Relaxed structures from a DFT study of O on Sb's site at the Ga core of the 30° Shockley partial in GaSb (F-43m)

They can include metastable forms and reference structures, such as a clean host or a free molecule. Learned potentials proposed many of the starting structures, and made any amorphous part.

The defect in the perfect supercell (Ga288OSb287), relaxed in r2SCAN:
576
Lattice="22.5373 -21.2484 0 22.5373 21.2484 0 0 0 17.3492" pbc="T T T"
Sb 17.532 -15.061 -0.001
Ga 20.035 -14.172 0.001
Sb 12.526 -11.512 0
Sb 20.038 -11.514 0.003
Ga 15.03 -10.626 0.002
Ga 22.543 -10.627 0.004
Sb 15.027 -7.967 0.002
Sb 22.534 -7.97 0.012
Ga 10.017 -7.08 0
Ga 17.532 -7.082 0.004
Ga 25.035 -7.082 0.019
Sb 10.016 -4.422 -0.001
Sb 17.53 -4.424 0.003
Sb 25.044 -4.426 0.016
Ga 12.52 -3.535 0.001
Ga 20.037 -3.545 0.008
Ga 27.552 -3.548 0.012
Sb 20.037 -0.888 0.002
Sb 27.547 -0.889 0.015
Ga 22.543 -0.005 0.007
Ga 30.047 0.002 0.017
Sb 22.543 2.653 -0.001
Sb 30.052 2.658 0.009
Ga 25.047 3.538 0.004
Ga 32.559 3.533 0.003
Sb 32.559 6.192 0.001
Ga 27.552 7.079 0
Ga 35.063 7.078 0.001
Ga 30.054 10.623 -0.001
Sb 29.94 -7.928 0.067
Sb 32.481 -4.336 0.065
Sb 33.723 -7.908 1.966
Ga 33.798 -10.562 2.096
Ga 36.251 -7.098 2.095
Ga 13.766 3.58 2.143
Sb 13.762 6.246 2.119
Sb 18.735 13.275 2.117
Ga 21.248 14.16 2.14
Ga 21.285 -17.71 2.167
Sb 21.292 -15.053 2.168
Sb 28.804 -15.036 2.165
Ga 16.281 -14.172 2.169
Ga 23.797 -14.164 2.168
Sb 16.282 -11.513 2.17
Sb 23.803 -11.508 2.17
Sb 31.307 -11.485 2.155
Ga 11.274 -10.625 2.17
Ga 18.786 -10.627 2.173
Ga 26.311 -10.62 2.168
Sb 11.272 -7.966 2.17
Sb 18.782 -7.969 2.176
Sb 26.264 -7.964 2.203
Ga 13.777 -7.081 2.173
Ga 21.286 -7.086 2.184
Sb 6.258 -4.422 2.165
Sb 13.774 -4.422 2.17
Sb 21.289 -4.429 2.179
Sb 28.775 -4.41 2.209
Sb 36.291 -4.44 2.154
Ga 38.793 -3.556 2.161
Ga 8.762 -3.532 2.166
Ga 16.279 -3.538 2.173
Ga 23.794 -3.545 2.187
Sb 1.246 -0.886 2.164
Sb 8.764 -0.873 2.165
Sb 16.278 -0.88 2.166
Sb 23.794 -0.888 2.179
Sb 31.29 -0.859 2.201
Sb 38.807 -0.898 2.164
Ga 3.751 0.005 2.165
Ga 11.267 0.017 2.164
Ga 18.786 -0.003 2.171
Ga 26.299 -0.005 2.185
Ga 33.809 -0.021 2.167
Ga 41.309 -0.009 2.166
Sb 33.811 2.641 2.168
Sb 41.319 2.649 2.167
Sb 3.758 2.662 2.166
Sb 11.268 2.676 2.16
Sb 18.786 2.654 2.162
Sb 26.299 2.653 2.175
Ga 21.292 3.536 2.169
Ga 28.802 3.539 2.181
Ga 36.313 3.529 2.167
Ga 6.261 3.556 2.166
Sb 21.292 6.194 2.159
Sb 28.803 6.196 2.172
Sb 36.315 6.189 2.168
Ga 8.769 7.109 2.162
Ga 16.282 7.076 2.152
Ga 23.796 7.079 2.166
Ga 31.309 7.078 2.171
Sb 16.297 9.726 2.157
Sb 23.794 9.736 2.159
Sb 31.308 9.737 2.167
Ga 18.79 10.621 2.151
Ga 26.298 10.62 2.165
Sb 26.29 13.279 2.162
Ga 28.794 14.168 2.165
Sb 21.27 16.816 2.158
Ga 23.776 17.704 2.161
Ga 28.749 -7.062 2.252
Ga 31.267 -3.504 2.25
Ga 32.553 -7.082 4.246
Sb 22.538 -18.593 4.336
Ga 25.042 -17.704 4.337
Sb 17.535 -15.055 4.338
Sb 25.047 -15.048 4.338
Ga 20.039 -14.168 4.338
Ga 27.551 -14.159 4.338
Sb 12.527 -11.512 4.338
Sb 20.043 -11.511 4.34
Sb 27.555 -11.503 4.341
Ga 15.031 -10.626 4.341
Ga 22.549 -10.627 4.343
Ga 30.06 -10.617 4.338
Sb 15.031 -7.967 4.343
Ga 10.015 -7.08 4.337
Sb 10.014 -4.421 4.336
Sb 17.532 -4.424 4.343
Sb 40.054 -4.433 4.327
Ga 35.057 -3.555 4.337
Ga 5 -3.538 4.333
Ga 12.518 -3.533 4.337
Sb 5.004 -0.881 4.334
Sb 12.518 -0.874 4.333
Sb 20.039 -0.89 4.342
Sb 35.059 -0.896 4.34
Sb 42.566 -0.89 4.334
Ga 7.508 0.009 4.334
Ga 15.02 0.017 4.328
Ga 37.561 -0.01 4.337
Sb 37.565 2.648 4.337
Sb 7.512 2.666 4.334
Sb 15.018 2.678 4.315
Sb 22.545 2.651 4.34
Ga 17.531 3.538 4.329
Ga 25.05 3.534 4.347
Ga 32.563 3.53 4.342
Ga 40.068 3.536 4.337
Ga 10.015 3.558 4.331
Sb 10.016 6.214 4.328
Sb 17.533 6.192 4.32
Sb 25.049 6.192 4.336
Sb 32.562 6.19 4.338
Ga 12.516 7.113 4.299
Ga 20.036 7.081 4.324
Ga 27.554 7.074 4.345
Ga 35.065 7.077 4.339
Sb 20.041 9.738 4.319
Sb 27.552 9.734 4.335
Sb 12.51 9.771 4.267
Ga 15.021 10.627 4.304
Ga 22.541 10.623 4.326
Ga 30.055 10.622 4.337
Sb 14.994 13.28 4.266
Sb 22.517 13.28 4.312
Sb 30.048 13.281 4.335
Ga 17.501 14.159 4.298
Ga 25.024 14.165 4.324
Sb 25.033 16.822 4.33
Ga 20.02 17.701 4.33
Ga 22.531 21.247 4.335
Sb 22.533 -7.97 4.359
Sb 30.049 -7.961 4.373
Ga 17.538 -7.082 4.351
Ga 25.032 -7.084 4.378
Sb 25.039 -4.427 4.364
Sb 32.549 -4.427 4.372
Ga 20.041 -3.546 4.35
Ga 27.539 -3.537 4.381
Sb 27.547 -0.882 4.362
Ga 22.546 -0.007 4.351
Ga 30.049 0.008 4.376
Sb 30.053 2.661 4.356
Sb 33.8 -7.962 6.443
Ga 21.286 -17.708 6.506
Sb 21.292 -15.051 6.508
Sb 28.803 -15.042 6.506
Ga 16.284 -14.169 6.509
Ga 23.796 -14.164 6.509
Sb 16.286 -11.511 6.509
Sb 23.802 -11.508 6.513
Sb 31.31 -11.496 6.508
Ga 11.273 -10.627 6.507
Ga 18.792 -10.625 6.513
Ga 26.308 -10.623 6.518
Sb 11.268 -7.968 6.506
Sb 18.795 -7.967 6.522
Sb 26.313 -7.968 6.534
Ga 13.771 -7.08 6.508
Ga 21.306 -7.087 6.54
Ga 36.303 -7.098 6.454
Sb 6.254 -4.423 6.503
Sb 13.77 -4.421 6.507
Sb 21.293 -4.43 6.523
Sb 28.808 -4.432 6.538
Sb 36.303 -4.439 6.507
Ga 38.803 -3.552 6.501
Ga 8.759 -3.535 6.505
Ga 16.274 -3.533 6.508
Ga 23.799 -3.55 6.538
Sb 1.248 -0.885 6.503
Sb 8.761 -0.877 6.504
Sb 16.272 -0.874 6.5
Sb 23.798 -0.891 6.524
Sb 31.311 -0.903 6.532
Sb 38.812 -0.894 6.505
Ga 3.752 0.003 6.504
Ga 11.265 0.012 6.503
Ga 18.783 -0.004 6.507
Ga 26.305 -0.008 6.537
Ga 33.813 -0.015 6.517
Ga 41.314 -0.006 6.504
Sb 26.301 2.65 6.52
Sb 33.812 2.644 6.511
Sb 3.757 2.66 6.505
Sb 11.266 2.669 6.5
Sb 18.784 2.651 6.497
Sb 41.32 2.652 6.506
Ga 21.288 3.539 6.504
Ga 28.811 3.522 6.537
Ga 36.315 3.533 6.509
Ga 6.26 3.551 6.505
Ga 13.769 3.561 6.488
Sb 13.767 6.218 6.473
Sb 21.29 6.195 6.494
Sb 28.806 6.184 6.517
Sb 36.317 6.192 6.508
Ga 8.769 7.099 6.502
Ga 16.276 7.084 6.482
Ga 23.793 7.081 6.501
Ga 31.309 7.073 6.51
Sb 16.279 9.739 6.47
Sb 23.797 9.739 6.494
Sb 31.306 9.733 6.505
Ga 11.279 10.637 6.455
Ga 18.78 10.623 6.481
Ga 26.298 10.625 6.5
Sb 18.763 13.279 6.472
Sb 26.282 13.283 6.495
Ga 21.267 14.162 6.486
Ga 28.789 14.168 6.501
Sb 21.276 16.819 6.498
Ga 23.779 17.706 6.501
Ga 28.822 -7.089 6.568
Ga 31.317 -3.563 6.567
Sb 17.534 6.19 8.647
Ga 12.52 7.105 8.648
Sb 20.043 9.738 8.646
Sb 12.52 9.756 8.628
Ga 15.024 10.624 8.634
Sb 15.012 13.276 8.626
Ga 17.509 14.158 8.646
Sb 22.539 -18.592 8.675
Ga 25.043 -17.703 8.676
Sb 17.538 -15.054 8.678
Sb 25.05 -15.047 8.678
Ga 20.043 -14.166 8.68
Ga 27.554 -14.156 8.679
Sb 12.525 -11.516 8.676
Sb 20.048 -11.508 8.681
Sb 27.565 -11.502 8.684
Ga 15.029 -10.628 8.677
Ga 22.556 -10.623 8.688
Ga 30.072 -10.614 8.697
Sb 15.024 -7.969 8.677
Sb 22.585 -7.967 8.705
Sb 30.109 -7.962 8.721
Ga 32.653 -7.153 8.726
Ga 10.013 -7.079 8.674
Ga 17.527 -7.082 8.681
Ga 25.112 -7.094 8.737
Sb 32.57 -4.483 8.72
Sb 10.013 -4.42 8.674
Sb 17.527 -4.423 8.677
Sb 25.065 -4.436 8.705
Sb 40.056 -4.434 8.669
Ga 27.576 -3.563 8.722
Ga 35.058 -3.567 8.696
Ga 5 -3.538 8.673
Ga 12.517 -3.533 8.676
Ga 20.034 -3.544 8.687
Sb 5.004 -0.881 8.674
Sb 12.516 -0.874 8.674
Sb 20.034 -0.887 8.678
Sb 27.563 -0.904 8.704
Sb 35.062 -0.906 8.682
Sb 42.566 -0.89 8.673
Ga 30.084 -0.064 8.734
Ga 7.508 0.009 8.674
Ga 15.02 0.013 8.671
Ga 22.539 -0.003 8.685
Ga 37.56 -0.013 8.678
Sb 30.067 2.611 8.702
Sb 37.566 2.646 8.677
Sb 7.512 2.666 8.674
Sb 15.02 2.672 8.661
Sb 22.54 2.655 8.674
Ga 17.531 3.537 8.662
Ga 25.045 3.539 8.683
Ga 32.561 3.522 8.685
Ga 40.069 3.536 8.677
Ga 10.015 3.558 8.671
Sb 10.018 6.213 8.671
Sb 25.046 6.197 8.672
Sb 32.56 6.183 8.678
Ga 20.036 7.081 8.66
Ga 27.549 7.084 8.676
Ga 35.063 7.072 8.678
Sb 27.549 9.741 8.67
Ga 22.543 10.624 8.659
Ga 30.053 10.624 8.673
Sb 22.523 13.281 8.659
Sb 30.045 13.282 8.67
Ga 25.029 14.166 8.667
Sb 25.032 16.823 8.672
Ga 20.02 17.701 8.669
Ga 22.532 21.247 8.674
Ga 21.287 -17.708 10.845
Sb 21.298 -15.05 10.848
Sb 28.811 -15.034 10.846
Ga 16.279 -14.175 10.846
Sb 16.282 -11.515 10.845
Ga 11.272 -10.626 10.843
Ga 18.786 -10.627 10.847
Ga 33.825 -10.495 10.761
Sb 11.267 -7.967 10.842
Sb 18.784 -7.969 10.846
Ga 13.771 -7.08 10.845
Ga 36.195 -7.146 10.758
Sb 6.257 -4.421 10.841
Sb 13.77 -4.422 10.843
Ga 38.783 -3.564 10.838
Ga 8.761 -3.533 10.843
Ga 16.274 -3.536 10.845
Sb 1.247 -0.885 10.843
Sb 8.762 -0.874 10.843
Sb 16.274 -0.877 10.839
Sb 38.808 -0.904 10.845
Ga 3.751 0.006 10.844
Ga 11.265 0.017 10.844
Ga 18.781 0 10.845
Ga 41.309 -0.01 10.843
Sb 26.299 2.65 10.848
Sb 41.321 2.649 10.845
Sb 3.76 2.663 10.844
Sb 11.267 2.677 10.843
Sb 18.782 2.656 10.835
Ga 21.287 3.54 10.841
Ga 28.804 3.536 10.848
Ga 36.311 3.521 10.849
Ga 6.263 3.558 10.843
Ga 13.77 3.563 10.833
Sb 13.772 6.221 10.821
Sb 21.288 6.197 10.831
Sb 28.803 6.194 10.841
Sb 36.314 6.182 10.846
Ga 8.773 7.122 10.84
Ga 16.286 7.071 10.815
Ga 23.792 7.083 10.838
Ga 31.307 7.078 10.844
Sb 16.308 9.719 10.782
Sb 23.792 9.74 10.832
Sb 31.306 9.736 10.841
Ga 18.796 10.62 10.813
Ga 26.295 10.625 10.839
Sb 18.761 13.275 10.82
Sb 26.287 13.283 10.836
Ga 21.266 14.161 10.831
Ga 28.792 14.169 10.84
Sb 21.269 16.818 10.841
Ga 23.775 17.706 10.842
Ga 23.805 -14.159 10.85
Sb 23.816 -11.502 10.854
Sb 31.34 -11.476 10.859
Ga 26.327 -10.616 10.863
Sb 26.411 -7.964 10.908
Ga 21.29 -7.088 10.851
Sb 28.832 -4.45 10.901
Sb 36.296 -4.474 10.857
Sb 21.291 -4.43 10.852
Ga 23.799 -3.546 10.863
Sb 31.339 -0.997 10.906
Sb 23.794 -0.889 10.852
Ga 26.3 -0.009 10.862
Ga 33.81 -0.037 10.861
Sb 33.81 2.627 10.852
Sb 33.688 -7.883 11.046
Ga 28.975 -7.1 10.979
Ga 31.377 -3.704 10.977
Sb 12.556 9.779 12.898
Ga 15.066 10.596 12.94
Sb 15 13.236 12.898
Sb 22.541 -18.593 13.014
Ga 25.046 -17.698 13.015
Sb 17.532 -15.063 13.014
Sb 25.061 -15.041 13.018
Ga 20.035 -14.172 13.014
Ga 27.567 -14.141 13.02
Sb 12.525 -11.513 13.011
Sb 20.04 -11.513 13.015
Sb 27.588 -11.489 13.028
Ga 15.029 -10.626 13.013
Ga 22.546 -10.628 13.017
Ga 30.088 -10.568 13.039
Sb 15.026 -7.968 13.013
Sb 22.544 -7.971 13.015
Ga 10.014 -7.08 13.011
Ga 17.532 -7.082 13.015
Ga 25.05 -7.089 13.017
Sb 10.014 -4.422 13.011
Sb 17.529 -4.424 13.013
Sb 25.052 -4.431 13.029
Sb 40.037 -4.445 13.008
Ga 35.02 -3.6 13.037
Ga 5.004 -3.534 13.011
Ga 12.518 -3.535 13.012
Ga 20.036 -3.544 13.018
Sb 5.009 -0.876 13.011
Sb 12.519 -0.876 13.01
Sb 20.035 -0.887 13.013
Sb 27.553 -0.895 13.027
Sb 35.055 -0.935 13.025
Sb 42.56 -0.896 13.012
Ga 7.512 0.017 13.013
Ga 15.023 0.011 13.009
Ga 22.541 -0.003 13.019
Ga 30.058 -0.009 13.015
Ga 37.548 -0.034 13.018
Ga 45.066 -0.002 13.013
Sb 30.055 2.649 13.011
Sb 37.561 2.63 13.017
Sb 7.518 2.677 13.012
Sb 15.024 2.669 13.001
Sb 22.541 2.654 13.01
Ga 17.532 3.542 13.005
Ga 25.046 3.538 13.015
Ga 32.559 3.531 13.015
Ga 40.062 3.525 13.014
Ga 10.018 3.574 13.014
Sb 10.024 6.236 13.01
Sb 17.534 6.196 12.992
Sb 25.046 6.196 13.007
Sb 32.559 6.19 13.012
Ga 12.522 7.12 12.994
Ga 20.037 7.081 12.999
Ga 27.55 7.079 13.011
Ga 35.062 7.077 13.013
Sb 20.038 9.737 12.991
Sb 27.549 9.738 13.007
Ga 22.539 10.623 13.002
Ga 30.053 10.623 13.01
Sb 22.528 13.28 12.998
Sb 30.047 13.281 13.008
Ga 17.496 14.152 12.994
Ga 25.033 14.167 13.006
Sb 25.037 16.825 13.008
Ga 20.007 17.696 13.013
Ga 27.562 -3.555 13.055
Sb 30.326 -7.941 13.188
Sb 32.623 -4.696 13.186
Ga 32.744 -7.217 14.616
O 34.366 -8.365 14.76
Ga 34.041 -10.279 15.02
Ga 36.063 -7.421 15.02
Sb 16.28 9.739 15.149
Ga 21.269 -17.728 15.18
Sb 21.283 -15.066 15.182
Sb 28.864 -14.972 15.182
Ga 16.281 -14.171 15.181
Ga 23.788 -14.172 15.182
Sb 16.282 -11.512 15.182
Sb 23.795 -11.515 15.185
Sb 31.467 -11.318 15.177
Ga 11.272 -10.626 15.18
Ga 18.787 -10.626 15.184
Ga 26.299 -10.621 15.183
Sb 11.269 -7.967 15.179
Sb 18.786 -7.968 15.183
Sb 26.27 -7.967 15.194
Ga 13.774 -7.081 15.182
Ga 21.292 -7.085 15.187
Ga 28.773 -7.118 15.177
Sb 36.187 -4.647 15.175
Sb 6.258 -4.422 15.178
Sb 13.772 -4.423 15.181
Sb 21.288 -4.428 15.188
Sb 28.82 -4.444 15.211
Ga 38.707 -3.669 15.181
Ga 8.762 -3.534 15.18
Ga 16.277 -3.537 15.183
Ga 23.794 -3.547 15.193
Ga 31.325 -3.511 15.176
Sb 38.766 -0.977 15.181
Sb 1.258 -0.875 15.178
Sb 8.764 -0.876 15.179
Sb 16.276 -0.879 15.178
Sb 23.795 -0.889 15.187
Sb 31.292 -0.867 15.191
Ga 41.274 -0.053 15.179
Ga 3.764 0.025 15.179
Ga 11.268 0.013 15.179
Ga 18.784 -0.002 15.182
Ga 26.3 -0.004 15.192
Ga 33.804 -0.013 15.181
Sb 33.811 2.646 15.183
Sb 41.301 2.617 15.18
Sb 3.782 2.689 15.18
Sb 11.271 2.671 15.175
Sb 18.785 2.655 15.173
Sb 26.298 2.653 15.184
Ga 21.29 3.539 15.179
Ga 28.803 3.534 15.184
Ga 36.312 3.532 15.181
Ga 6.291 3.604 15.18
Ga 13.772 3.56 15.17
Sb 13.777 6.22 15.153
Sb 21.29 6.195 15.17
Sb 28.803 6.192 15.179
Sb 36.315 6.191 15.181
Ga 16.287 7.088 15.161
Ga 23.794 7.08 15.176
Ga 31.307 7.078 15.181
Ga 8.846 7.229 15.182
Sb 23.794 9.737 15.17
Sb 31.306 9.736 15.178
Ga 18.782 10.616 15.159
Ga 26.297 10.623 15.176
Sb 18.766 13.272 15.152
Sb 26.29 13.281 15.174
Ga 21.272 14.164 15.167
Ga 28.795 14.168 15.178
Sb 21.28 16.821 15.174
Ga 23.785 17.714 15.177
Ga 32.377 -6.957 17.139
Sb 22.539 -18.595 17.347
Ga 25.044 -17.7 17.346
Sb 25.055 -15.043 17.347
Ga 27.559 -14.143 17.343
Sb 27.575 -11.49 17.342
Ga 30.08 -10.573 17.333
Sb 40.039 -4.448 17.339
Ga 35.022 -3.589 17.332
Ga 5.004 -3.534 17.346
Sb 5.009 -0.875 17.347
Sb 12.521 -0.877 17.347
Sb 35.051 -0.922 17.341
Sb 42.559 -0.898 17.345
Ga 7.512 0.018 17.346
Ga 15.025 0.009 17.347
Ga 37.548 -0.025 17.342
Ga 45.065 -0.004 17.345
Sb 37.561 2.636 17.346
Sb 7.519 2.678 17.346
Sb 15.025 2.668 17.337
Ga 17.534 3.541 17.341
Ga 40.062 3.528 17.347
Ga 10.021 3.571 17.34
Sb 10.027 6.235 17.34
Sb 17.535 6.196 17.331
Sb 25.047 6.195 17.346
Ga 20.039 7.08 17.339
Ga 12.51 7.162 17.288
Sb 20.038 9.736 17.33
Sb 27.551 9.737 17.345
Sb 12.526 9.847 17.259
Ga 15.054 10.604 17.347
Ga 22.54 10.621 17.338
Sb 14.927 13.241 17.258
Sb 22.529 13.278 17.334
Sb 30.05 13.281 17.346
Ga 17.453 14.149 17.286
Ga 25.034 14.166 17.342
Sb 25.038 16.824 17.344
Ga 20.011 17.693 17.338
